r2SCAN predicts that Co4AgCu (Amm2) has an isotropic aggregate VP of 5.042 km/s, a shear sound speed (polycrystalline) of 2.452 km/s and a ΘD (elastic) of 357.3 K.